First-principles data

LAK ΔSCF on r2SCAN geometries predicts that an O atom (neighbours Zn at 1.98 Å (which has 5 O), In at 2.01 Å (4 O), In at 2.04 Å (4 O); 3.12 Å from the defect) at an O vacancy holding one H (charge +1; as H on metal; the missing O was bonded to 2 In and 1 Ga; nearest metals Ga at 1.8 Å, In at 2.5 Å, In at 2.5 Å, Zn at 3.2 Å and In at 3.6 Å) in In-Ga-Zn oxide (amorphous, 5:1:6 metal atomic ratio) (remark: not checked against measurements; a learned potential made the glass; without the cell's charged background, about 0.2 eV higher per unit of positive charge) has an O 1s core-level binding energy shift relative to the O average in the defect-free film of 0.80 eV.
PBEsol ΔSCF on HSE06 geometries gives an O atom (bonded to 3 Al at 1.80 to 1.86 Å; 4.1 Å from the defect's centre; 2.8 Å into the amorphous Al2O3 from the interface) at interstitial H (charge -1; 0.1 Å into the amorphous HfO2 from the interface) in a stack of bilayer of a-HfO2 on top of a-Al2O3 (remark: atoms' shifts narrowly missed their lab check; one small model of the interface; includes a wider rearrangement of the stack) an O 1s CLS vs. mean BE inside defect-free a-Al2O3 of -0.30 eV, an O 1s binding energy shift due to initial-state effects, relative to the line averaged over the interior of the amorphous Al2O3 before the defect is introduced of -0.40 eV and a ΔBE(O 1s), final-state component, w.r.t. avg. BE inside defect-free a-Al2O3 of 0.10 eV.
HSE06 ΔSCF on r2SCAN geometries gives an O atom (of a hydroxyl; neighbours Zn at 1.89 Å (which has 4 O), Zn at 1.89 Å (4 O); H at 0.992 Å; 0.99 Å from the defect) at interstitial H (charge +1; as a hydroxyl; nearest metals Zn at 2.3 Å, Ga at 2.4 Å, Zn at 2.5 Å, Ga at 2.7 Å and Ga at 3.2 Å) in amorphous Ga-Zn oxide (Ga:Zn = 2:1) (remark: a learned potential made the glass; includes a lasting rearrangement of the glass; without the cell's charged background, about 0.2 eV higher per unit of positive charge) an O 1s core-level binding energy shift relative to the O average in the defect-free film of 0.69 eV.
r2SCAN ΔSCF on HSE06 geometries gives an added O atom (bonded to 1 Si at 1.59 Å and 1 Ge at 1.87 Å with an angle of 123°; 0.3 Å into the Si0.75Ge0.25 from the Si0.75Ge0.25/SiO2 interface at the channel's upper face) at a Si dangling bond (backed by one Ge, one O and one Si) with added O (charge +1; 0.2 Å into the Si0.75Ge0.25 from the Si0.75Ge0.25/SiO2 interface at the channel's upper face) in a stack of HfO2/SiO2 on (001) Si0.75Ge0.25 coherently strained to silicon (remark: atoms' shifts narrowly missed their lab check; one small model of the interface; the alloy is an ordered stand-in; the defect has rebonded away from its first site; includes this model's interface dipole) an O 1s XPS peak shift on the binding-energy scale, measured from the mean position inside the defect-free amorphous SiO2 covering the top of the channel of -1.27 eV.